{"formula": "zinc blende GeSi", "case": "W atom occupying a Si lattice site, ordered configuration, -1 charge state, spin moment 1 μ_B", "xc": "HSE06", "remark": "from a small supercell, whose images affect the defect strongly; the force constants are rough", "on-site force constant of W (softest direction) [eV/Å²]": 17.6, "on-site force constant of W (intermediate direction) [eV/Å²]": 19.8, "on-site force constant of W (stiffest direction) [eV/Å²]": 19.8}
{"formula": "4H-SiC", "sg": "P63mc", "case": "W on C's site, 4H polytype, hexagonal (h) C site, charge +3, 1 unpaired electron, W relaxed off the site, like an interstitial beside a vacancy", "xc": "PBEsol", "remark": "from a small supercell, whose images affect the defect strongly", "on-site force constant of W (softest direction) [eV/Å²]": 21.9, "on-site force constant of W (intermediate direction) [eV/Å²]": 37.0, "on-site force constant of W (stiffest direction) [eV/Å²]": 37.7}